Calculated properties

laurionite-type Ba(OH)I / r2SCAN+rVV10 / hole self-trapping energy: 0.56 eV / hole polaron level above the VBM: 1.69 eV
(101)-oriented tetragonal La₂ZnO₄ surface (I4/mmm, No. 139) / r²SCAN / surface energy σ: 0.9 J m⁻²
(001)-oriented orthorhombic Ca₂Hg₅In surface (Amm2, No. 38) / RPBE (remark: relaxed again to a volume 14% larger than its try's) / RPBE ΔE_ads(*O): -0.14 eV / DFT-RPBE CO adsorption energy: -0.34 eV / E_ads(O) − E_ads(CO) (RPBE): 0.20 eV
orthorhombic Mg₃TeSe₂ (Imm2, No. 44) / r2SCAN+rVV10 / mean atomic volume: 28 A^3/atom